Computed values

Sc17Ti4Ta4C21 (P-1) / DFT (r2SCAN) / bulk modulus: 147 GPa
Fe8RuSi8W7 (F-43m) / DFT (r2SCAN) / density: 10.26 g/cm³ / energy above competing phases: 159 meV/atom / cohesive energy: 5.83 eV/atom